Calculated properties

According to DFT-PBE, R-Nb2O5 (space group C2/m) (+2% uniaxial strain along [100]) has a hole conductivity effective mass (directional harmonic mean) of 1.962 m_e. At the DFT (r2SCAN) level, half-Heusler GeHfPt shows a hole conductivity effective mass (directional harmonic mean) of 0.311 m_e. At the DFT-PBEsol level, Ba3SrNb2O9 (space group P63/mmc) (+1.5% uniaxial strain along [1-100]) shows a hole conductivity effective mass (directional harmonic mean) of 2.304 m_e, a strain energy of 1.254 meV per atom and an axial stress under uniaxial loading (tensile positive) of 1.746 GPa. According to r²SCAN+rVV10, a 2D form of Pt₂S₂SeSnTe₃ (+2.4% uniaxial strain along a shortest lattice vector) (remark: doubtful) has a hole conductivity effective mass (directional harmonic mean) of 0.584 m_e. At the DFT-PBE level, Al6PAs3Sb2 (space group Cm) (remark: doubtful) shows a hole conductivity effective mass (directional harmonic mean) of 0.355 m_e. At the r²SCAN+rVV10 level, BiILuNa (space group P4/mmm, #123) (remark: doubtful: the gap is so narrow that the bands may be inverted) shows a hole conductivity effective mass (directional harmonic mean) of 0.058 m_e. According to LDA (VWN), tetragonal BaO₂ (+2% uniaxial strain along [100]) has a hole conductivity effective mass (directional harmonic mean) of 2.730 m_e. According to DFT-PBEsol, Mg6ZnO7 (space group C2/m) (-1% biaxial strain in the (100) plane) (remark: doubtful) has a hole conductivity effective mass (directional harmonic mean) of 1.307 m_e.